{"compound": "bimolecular gas-phase exchange RuF₅ + SiH₂I₂ → RuF₄I + SiH₂FI", "method": "ωB97X-D3(BJ)", "molar reaction entropy ΔrS at T = 298 K and p = 1 bar [J/(mol K)]": 4.9, "zero-point energy correction to the reaction enthalpy [kJ/mol]": 0.7}
{"compound": "OH-terminated MgO(111) with a bridging OH density of 13.1 nm⁻²", "system": "O atom (in C5H5MgO3; bonded to C and O; one of 2 alike) of the adsorbed product of the step O-Mg(C5H5)* + O3 → O-Mg(C5H5O3)* (earlier: MgCp2 binds at O-H and loses Cp as CpH), coverage 1.09 per nm²", "method": "r²SCAN ΔSCF on r²SCAN+rVV10 geometries", "remark": "not checked against measurements; the product may have lower forms; less sure, as electrons probably drifted into a level that the hole pulls down", "ΔBE(O 1s) vs. O bonded to O in O₃(g) [eV]": -5.60, "final-state effect on the oxygen 1s core-level shift from oxygen bonded to another O atom in an isolated O₃ molecule [eV]": -1.83}
{"compound": "antiparallel GaSe-type AlSe/SnS₂ heterobilayer (AlSe on top) in AbC/BaaB stacking", "system": "sites lettered from the bottom, anions in capitals, strained to a common lattice", "method": "optB86b-vdW", "remark": "not checked against measurements", "calculated energy band gap [eV]": 0.59}
{"compound": "AlF₃", "system": "PKA on the Al sublattice, α-AlF3 structure, bonded to 6 F, 176-atom cell at 0 K, kicked about 3° off [10-10], 40° from pointing at a bonded neighbour, on a line that passes 1.1 Å from the F atom 1.4 Å ahead, one trajectory after a recoil of 81 eV", "method": "r²SCAN molecular dynamics", "E_pot(t = 36.15 fs) − E_pot(perfect crystal) [eV]": 34.49, "E_pot(t = 53.98 fs) − E_pot(perfect crystal) [eV]": 48.62, "E_pot(t = 80.65 fs) − E_pot(perfect crystal) [eV]": 50.28, "E_pot(t = 121.65 fs) − E_pot(perfect crystal) [eV]": 43.20, "E_pot(t = 182.99 fs) − E_pot(perfect crystal) [eV]": 37.84, "E_pot(t = 269.62 fs) − E_pot(perfect crystal) [eV]": 31.69}
{"compound": "gaseous TaOCl3", "system": "name: trichlorooxotantalum", "method": "G0W0@ωB97X-D3(BJ)//ωB97X-D3(BJ)", "remark": "not checked against measurements", "binding energy of the occupied level numbered 1 from the HOMO, degenerate sets counted once [eV]": 12.2, "binding energy of the occupied level numbered 2 from the HOMO, degenerate sets counted once [eV]": 12.4, "binding energy of the occupied level numbered 3 from the HOMO, degenerate sets counted once [eV]": 12.6, "binding energy of the occupied level numbered 4 from the HOMO, degenerate sets counted once [eV]": 13.1, "binding energy of the occupied level numbered 5 from the HOMO, degenerate sets counted once [eV]": 13.9, "binding energy of the occupied level numbered 6 from the HOMO, degenerate sets counted once [eV]": 13.9}
{"compound": "transition structure for gas-phase ligand exchange, Sn(CH₃)₄ + SiH₃N(CH₃)₂ → Sn(N(CH₃)₂)(CH₃)₃ + SiH₃CH₃", "system": "singlet path", "method": "ωB97X-D3(BJ)", "unsigned imaginary frequency νi [cm⁻¹]": 224, "Hirshfeld fragment charge (first reactant) [e]": -0.06}
{"compound": "amorphous In-Ga-Zn oxide (In:Ga:Zn = 2:1:1)", "system": "Ga atom (with a share of the trapped electrons; neighbours O at 1.94, 2.04 and 2.04 Å; H at 1.73 Å; nearest metal In at 2.66 Å; 1.53 Å from the defect) at an O vacancy holding one H (charge -1; as H on metal; the missing O was bonded to 1 In, 1 Ga and 1 Zn; nearest metals Ga at 1.5 Å, In at 1.9 Å, Zn at 2.4 Å, Ga at 3.4 Å and Ga at 3.6 Å)", "method": "r2SCAN meta-GGA", "remark": "not checked against measurements; a learned potential made the glass; it may ionize in a larger cell; metals trap two of the electrons, and in HSE06 such forms are almost never as stable as charge +1; without the cell's charged background, about 0.2 eV higher per unit of positive charge; with the core hole its sign may differ", "initial-state Ga 1s core-level binding energy shift relative to the Ga average in the defect-free film [eV]": 0.18, "initial-state Ga 1s core-level binding energy shift relative to the same atom in the defect-free structure [eV]": 0.22}
{"compound": "zinc blende Si₀.₅Ge₀.₅", "space_group": "F4̄3m", "system": "copper incorporated on the silicon sublattice, an ordered alloy, net spin 1 μB at charge -2 and 0 μB at charge -3", "method": "DD-r²SCAN", "remark": "from an extrapolated curve; such barriers missed their lab check, and real ones can be far lower", "classical h⁺ capture barrier (CCD curve crossing, q_initial = -3) [eV]": 2.18}
{"compound": "the gas-phase protolysis SnClF3 + HF → SnF4 + HCl", "method": "transition-state theory with Eckart tunneling on ωB97M-V//ωB97X-D3(BJ)", "remark": "this method missed its lab check on rates", "log10 P_rxn (per collision, T = 100 °C, high-pressure limit)": -11.0, "log10 P_rxn (per collision, T = 200 °C, high-pressure limit)": -9.5, "log10 P_rxn (per collision, T = 300 °C, high-pressure limit)": -8.6, "log10 P_rxn (per collision, T = 400 °C, high-pressure limit)": -7.9}
{"compound": "single Rh adatom at an A-type step on Rh(111) with Zn in every other edge site", "method": "transition-state theory on RPBE with PBEsol's prefactor", "remark": "the same calculation in r2SCAN+rVV10 missed its lab check on barriers; the added element's arrangement is assumed; the prefactor is assumed, and may be tenfold off", "push-out rate per path for descending the step at 25 °C [s⁻¹]": 1e+09, "push-out rate per path for descending the step at 100 °C [s⁻¹]": 5.6e+09, "push-out rate per path for descending the step at 250 °C [s⁻¹]": 4e+10, "push-out rate per path for descending the step at 400 °C [s⁻¹]": 1.2e+11}
{"compound": "polar orthorhombic ZrO₂ doped with 3.12% Ca (cation-site basis) with both compensating (1.56%) and uncompensated (3.12%) vacancies on the O sites", "system": "stress-free, one quasi-random Zr31CaO61 cell, uniform polarization reversal with oxygen crossing the cation planes, through Pbcm", "method": "r²SCAN+rVV10", "remark": "not checked against measurements", "ferroelectric switching barrier [meV per formula unit]": 124.2, "energy of the polarization-reversed state with respect to the starting state, for a fixed dopant arrangement [meV per formula unit]": 12.3, "spontaneous polarization Ps (half the switched charge along c) [μC/cm2]": 65.3}
{"compound": "amorphous Al₂O₃ bearing 7.2 OH groups per square nanometer", "system": "C atom (bonded to 4 C; one of 2 alike) of intact adsorbed 2,2,6,6-tetramethyl-3,5-heptanedione (enol), coverage 0.45 per nm²", "method": "HSE06 ΔSCF on r²SCAN+rVV10 geometries", "remark": "not checked against measurements; one small patch, and a learned potential made the glass; the surface is metastable, as it has a lower form", "core-level C 1s binding-energy shift (relative to C bonded to 4 C in gaseous Hthd, a mean over 2 such atoms) [eV]": -0.04}
{"compound": "non-crystalline In–Ga–Zn oxide with [In]:[Ga]:[Zn] = 5:1:3", "system": "Ga atom (bonded to 4 O at 1.82 to 1.89 Å), defect-free, quenched sample 6", "method": "HSE06 on r²SCAN geometries", "remark": "such values missed their lab check; a learned potential made the glass", "quadrupole interaction constant C_Q of the ⁷¹Ga nucleus [MHz]": 21.8}
{"compound": "ZnO(0001) (wurtzite, hydroxylated, 5.6 bridging OH/nm²)", "system": "N atom (in C8H21N2Sn; bonded to 2 C and Sn, and to Zn of the surface; one of 2 alike) of the adsorbed product of the step O-H* + Sn(tBu)(NMe2)3 → O-Sn(tBu)(NMe2)2* + HNMe2, coverage 0.92 per nm²", "method": "r²SCAN ΔSCF on r²SCAN+rVV10 geometries", "remark": "not checked against measurements; the slab has an unscreened polarization field; the product may have lower forms", "core-level N 1s binding-energy shift (relative to N bonded to 2 C and Sn in gaseous Sn(tBu)(NMe2)3) [eV]": -1.71, "initial-state part of the N 1s shift (relative to N bonded to 2 C and Sn in gaseous Sn(tBu)(NMe2)3) [eV]": -0.37, "final-state (screening) part of the N 1s shift (relative to N bonded to 2 C and Sn in gaseous Sn(tBu)(NMe2)3) [eV]": -1.34}
{"compound": "reaction of Al(CH₃)* with H* forming Al* and CH₄* on Al/Ru-terminated RuAl(110)", "method": "rev-vdW-DF2", "Al-C separation at the saddle point for the dissociating bond [angstrom]": 2.71, "C–H distance in the transition state, forming bond [angstrom]": 1.50, "ν‡ (magnitude of the imaginary frequency, fixed slab) [cm⁻¹]": 883, "net Bader charge on the adsorbate in the activated complex [e]": 0.75, "ZPVE correction to the forward barrier height [eV]": -0.04}
{"compound": "m-ZrO₂ (001) slab in vacuum (P21/c, 6 cation layers)", "system": "2×1 cell, bare, doped with 1 La for Zr and 1 interstitial H per 54 Å² cell, dopants in the outermost cation layer", "method": "LDA on r²SCAN+rVV10 geometries", "remark": "not checked against measurements", "solution energy relative to hexagonal La₂O₃, H₂O and monoclinic ZrO₂ [eV per La]": -2.173, "Δ(E_vac,near − E_vac,far) on doping (faces near to and far from the dopants) [eV]": -0.99}
{"compound": "Ni2Si", "space_group": "Pnma", "system": "free-standing 0.74 nm thick (100) film, 18 atomic layers, both faces Ni-terminated and cut 0.63 Å above the next Ni layer, 300 K, current along [010]", "method": "r2SCAN meta-GGA", "remark": "not checked against measurements", "ballistic electrical conductance per unit transverse length [G₀/nm]": 7.33, "conductance per unit cross-section in the ballistic limit [×10¹⁵ S/m²]": 0.767, "Sharvin conductance per unit area relative to the bulk value": 1.18, "bulk-normalized conductivity (CRTA, same τ as bulk)": 1.05}
{"compound": "pseudomorphic Al₀.₂₅Ga₀.₇₅N layer on a GaN(0001) substrate", "system": "Ga atom (bonded to 3 N at 1.95 to 2.00 Å; 1.9 Å from the defect's centre; 6.3 Å into the GaN from the interface at the Ga face (0001) of GaN) at an N vacancy (charge 0; spin moment 1 μB; 6.2 Å into the GaN from the interface at the N face (000-1) of GaN) in a stack", "method": "PBEsol ΔSCF on HSE06 geometries", "remark": "atoms' shifts narrowly missed their lab check; one small model of the interface; the alloy is an ordered stand-in", "initial-state (IS) core-level shift ΔEIS of Ga 2p, with the mean binding energy inside the defect-free GaN taken as zero [eV]": 0.38, "final-state contribution to the Ga 2p binding-energy shift relative to the mean line inside defect-free GaN [eV]": -0.61}
{"compound": "beta-Si3N4", "space_group": "P63/m", "system": "Hg on Si's site, charge 0, spin 1, about Cs symmetry, nucleus: Si with 4 N at 1.71 to 1.73 Å, 1.73 Å from the atom with the most spin", "method": "DD-PBE0 on HSE06 geometries", "N↑ − N↓ in the atom's Voronoi cell [electrons]": 0.007}
{"compound": "amorphous In-Ga-Zn oxide (In:Ga:Zn = 2:1:2)", "system": "O atom (bonded to 2 In and 2 Zn at 1.95 to 2.21 Å), defect-free, quenched sample 6", "method": "HSE06 on r²SCAN geometries", "remark": "such values missed their lab check; a learned potential made the glass", "oxygen-17 quadrupolar coupling C_Q [MHz]": 1.49}
{"compound": "ordered In₀.₂₅Al₀.₇₅P", "space_group": "P4̄3m", "system": "tungsten in an interstitial position, an ordered alloy", "method": "HSE06 hybrid DFT", "W–P nearest-neighbour bond length for charge +3 [angstrom]": 2.63, "W–Al nearest-neighbour bond length for charge +2 [angstrom]": 2.57, "W–Al nearest-neighbour bond length for charge +1 [angstrom]": 2.55, "W–Al nearest-neighbour bond length for charge 0 [angstrom]": 2.54}
{"compound": "the reaction C2H6* → 2 CH3* on Pt(111)", "method": "RPBE//rev-vdW-DF2", "remark": "the reactant is unbound in this method, so this means little", "activation energy from the adsorbed reactant [eV]": 2.65}
{"compound": "Pb", "space_group": "Fm3̄m", "system": "decohesion between adjacent (100) planes, cut between atomic planes 2.50 Å apart", "method": "r²SCAN+rVV10 on r²SCAN geometries", "remark": "not checked against measurements", "relaxed work of separation W_sep in the 1×1 surface cell (both surfaces combined) [J/m^2]": 1.03, "unrelaxed work of separation (both surfaces combined) [J/m^2]": 1.126, "rigid-block cohesive strength estimated at the separation of maximum traction in r2SCAN [GPa]": 5.27}
{"compound": "O interstitial close to the SiO₂/Si(001) interface, 1.5% biaxially compressed", "system": "0.1 Å into the Si from interface 1, bonded to 2 Si at charge 0, bonded to 2 Si at charge -2", "method": "HSE06 hybrid DFT", "remark": "one site in one model; its rebonding leaves an atom further out short of a bond; this method missed its lab check", "U_eff (q = -1) [eV]": -2.70}
{"compound": "amorphous InGaZnO4 of low density (5.24 g/cm³)", "system": "H atom (neighbours In at 1.78 Å (which has 4 O), Zn at 1.88 Å (4 O); nearest O at 2.44 and 2.65 Å) at an O vacancy holding one H (charge 0; as H on metal; the missing O was bonded to 2 In and 2 Zn; nearest metals In at 2.0 Å, Zn at 2.2 Å, Zn at 2.2 Å, In at 2.2 Å and Ga at 2.7 Å)", "method": "LAK on r²SCAN geometries", "remark": "a learned potential made the glass; it may ionize in a larger cell; this form is never the stable one in HSE06", "integrated s spin density within the atom's PAW sphere [electrons]": 0.005}
{"compound": "Mo(110) (clean surface)", "system": "Al atom (in CH3Al; bonded to C, and to 4 Mo of the surface) of reacted AlMeCl2 (split into CH3Al (on Mo) and 2 × Cl (on Mo)), coverage 0.89 per nm²", "method": "PBEsol ΔSCF on r²SCAN+rVV10 geometries", "remark": "not checked against measurements; other products may be lower", "core-level Al 2p3/2 binding-energy shift (relative to Al bonded to C and 2 Cl in gaseous AlMeCl2, after adding the adsorbate-free surface's work function) [eV]": -4.56}
{"compound": "AlN", "space_group": "P6₃mc", "system": "ordered alloy with carbon at a site fraction x = 1/8 on the nitrogen sublattice, wurtzite structure, neutral Al8N7C cell of symmetry Cm, in tension along [0001], other stresses relaxed", "method": "r2SCAN meta-GGA", "remark": "the structure may change to another form before the highest stress; the cell distorts with no load, and only one orientation of that was followed", "deformation energy ΔE at 18.4% strain in tension [meV atom⁻¹]": 284.6}
{"compound": "4H-SiC", "system": "magnesium incorporated on the silicon sublattice next to a vacancy on the silicon sublattice, on the quasi-cubic site of Si and the quasi-cubic site of Si, net spin 1 μB at charge +1 and 0 μB at charge 0", "method": "HISS", "remark": "the spin is unsure; may be a broken-symmetry spin state; the same atoms are lower as another defect; such values missed their lab check", "Eem for electron capture at q = +1 (vertical, if radiative) [eV]": 2.59, "vertical electron photoionization energy of the defect in charge state 0 [eV]": 3.57, "vertical PL energy, valence band hole captured by the defect at q = 0 [eV]": 0.11, "vertical hole photoionization energy of the defect in charge state +1 [eV]": 1.09}
{"compound": "the first transition state in the aqueous cleavage of the Ge-Ge bond of GeH2(GeH3)-GeH3 (a cluster model of germanium) by OH⁻", "system": "no further explicit waters, etchant at 1 mol/L, associative path; at this point: Ge-O forms", "method": "B3LYP-D4/C-PCM", "Ge–Ge_LG distance (LG: leaving group) [angstrom]": 2.439, "imag. freq. (abs. value) [cm⁻¹]": 33, "forming Ge–O bond distance [angstrom]": 2.217, "angle between the incoming and leaving groups at the reaction center [deg]": 82}
{"compound": "α-quartz GeO₂", "system": "hafnium incorporated on the germanium sublattice next to silicon incorporated on the germanium sublattice, charge 0, C1 symmetry, local vibrational mode: the 6th highest of 9, in a phonon gap", "method": "r2SCAN meta-GGA", "fraction of the mode's kinetic energy localized on the defect's Si atom": 0.33, "fraction of the mode's kinetic energy on one O atom 1.63 Å from the defect Si atom": 0.24, "fraction of the mode's kinetic energy on one O atom 1.64 Å from the defect Si atom": 0.20, "fraction of the mode's kinetic energy on a nearby Ge atom (larger contribution of 2 such atoms)": 0.07, "modal KE fraction (nearby Ge, lower value of 2)": 0.07, "fraction of the mode's kinetic energy on one O atom 1.61 Å from the defect Si atom": 0.02}
{"compound": "zero-bias MIM junction of FE Hf₀.₅Zr₀.₅O₂(001) (Pca2_1) with Mo(110) on both sides", "system": "8 cation planes thick, ordered alloy, bcc Mo strained to fit the film, single domain, polarization counted from cubic fluorite, with Ge in place of all the outermost cations at its top interface, polarized away from the top interface", "method": "r²SCAN+rVV10", "remark": "not checked against measurements; an interface reacted; the film became distorted at an interface", "Pz(film center)/Pz(bulk) [%]": 75}
{"compound": "antipolar orthorhombic (Pbca) Hf0.5Zr0.5O2 with Ag on 6.25% of the cation sites and compensating vacancies on 4.69% of the O sites", "system": "stress-free, one quasi-random Hf15Zr15Ag2O61 cell", "method": "HSE06 on r²SCAN+rVV10 geometries", "remark": "not checked against measurements", "calculated energy band gap (counting any defect levels) [eV]": 4.05}